SrMg2As2 (space group P-3m1), gap: G0W0, wavelength: 532, height: 106 / MPB, on r2SCAN with the gap of G0W0@r2SCAN / min. pitch of two adjacent waveguides operating at 532 nm 463 nm
La3GaO6 (space group Cmc21) / MPB, on r2SCAN with the gap of HSE06 / min. pitch of two adjacent waveguides operating at 532 nm 1008 nm
BiBO3 (space group P21/c) / MPB, on r2SCAN with the gap of HSE06 / min. pitch of two adjacent waveguides operating at 532 nm 868 nm
olivine-type Mg2SiSe4 / MPB, on r2SCAN with the gap of HSE06 / min. pitch of two adjacent waveguides operating at 532 nm 610 nm